Simulation summary

With PBEsol, we obtain for neutral antisite Pd on the Bi sublattice in Bi₂Pd₉Zn in P4/mmm (supercell size: 24 atoms) a density of states within about 0.4 eV of the Fermi level of 0.790 states/eV per atom.

Calculations on CoIr₂Ti₄ in R3̄m with BEEF-vdW yield a density of states within about 0.4 eV of the Fermi level of 0.887 states/eV per atom, a spin polarisation near the Fermi level of 19.29 % and a largest spin moment on one atom of 0.845 μB.

Calculations on Ge₄Ni₂SnY₄ in P1̄ with SG4 yield a density of states within about 0.4 eV of the Fermi level of 0.492 states/eV per atom.

Calculations on Mo₄Nb₃Ti in Pmmm with LDA yield a density of states within about 0.4 eV of the Fermi level of 0.982 states/eV per atom.